Calculated properties

| crystal | space group | method | calculated band gap [eV] |
|---|---|---|---|
| Mo3W | R-3m, No. 166 | r²SCAN | 0.00 |